First-principles data

HSE06 gives F4 Pt1 in I4_1md a theoretical smallest direct gap of 3.388 eV.